First-principles data

GeZnSnO₄ (Pmma), in the CdZnSnO₄ lattice by DFT-PBE => calculated band gap 0.0 eV